Simulation summary

- aluminum nitride, Ca incorporated on the Al sublattice next to Zr incorporated on the Al sublattice, charge -1, spin 1/2, about Cs symmetry, nucleus: N with 4 Al at 1.92 to 1.95 Å and 1 Zr at 2.73 Å, 2.73 Å from the atom with the most spin: DD-PBE0 on HSE06 geometries quadrupole coupling eQVzz/h of ¹⁴N 0.59 MHz, net spin on the atom (in its Voronoi cell) 0.028 electrons